Computed values

bare (0001) β-Si3N4, surface Si atom (bonded to 3 N, and to Cl of the adsorbate; 0.3 Å below the adsorbate-free surface's top heavy atom; one of 3 alike) beside intact adsorbed ZrCl4, coverage 0.67 per nm² | r2SCAN+rVV10 (remark: the surface is metastable, as it has a lower form) | shortest bond length Si-N: 1.69 Å | longest bond length Si-N: 1.76 Å | bond length Si-Cl (to the adsorbate): 2.08 Å